DFT results

According to DFT-PBEsol, a monoclinic KGaSe2(001) slab (C2/c) (5.4 Å thick layer) has an IP of 5.2 eV.
According to DFT-PBEsol, trigonal K2NaTa3O9 (P-3m1) has a calculated largest eigenvalue gap in the neighborhood of the Fermi level of 2.181 eV and a calculated energy separation between the highest filled and lowest empty states of 2.181 eV.
According to DFT-r2SCAN, monoclinic Ba6SrCa5Mg4 (C2/m) has a formation enthalpy of 0.0 eV atom⁻¹.
At the DFT-HSE06 level, the (100) surface of Sb2OS2 (Cmc21) (5.8 Å film) shows a surface formation energy of 0.3 J/m².
At the MVS level, IrBiS (Pca21) shows a calculated band gap of 1.1 eV.
According to DFT-PBEsol, orthorhombic RuRhPtAl3 (Amm2) has a ΘD (elastic) of 471.0 K.
At the DFT-PBEsol level, a neutral boron-on-antimony antisite defect (site 2 of 3) in trigonal B6P2AsSb3 (P3m1) (48-atom supercell) shows a calculated energy separation between the highest filled and lowest empty states of 0.000 eV.
At the optB88-vdW level, neutral nitrogen in an interstitial position in monoclinic Ca3Ag2Al9 (C2/m) (28-atom supercell) shows a near-Fermi-level density of states (DOS, window half-width ≈ 0.4 eV) of 0.271 states/eV per atom.